1. hexagonal N1 W3 [P6<sub>3</sub>22, no. 182]: MS-B86bl calculated band-gap energy 0.0 eV